First-principles data

According to r2SCAN+rVV10, a single Bi adatom on Al(110) has a nearest-neighbor Al distance at the saddle point of the minimum-barrier hop of 2.73 Å, a saddle-point height over the outermost atom of the clean surface, lowest-energy hopping path of 1.77 Å and a size of the adatom's Hirshfeld spin moment at the activated state of the easiest hop of 0.00 Bohr magnetons.